{"formula": "Ni3PdCo2Fe2", "sg": "Pmm2", "case": "biaxially strained by +3% in the (001) plane", "xc": "PBEsol", "d_max from Pd to its first coordination shell [Å]": 2.596, "lattice strain perpendicular to the (001) planes [%]": -3.620}
{"formula": "NbMoSe4", "sg": "P-6m2", "case": "6 GPa", "xc": "LAK", "mean density of states in a window of roughly ±0.2 eV centred on E_F [states/eV per atom]": 0.417}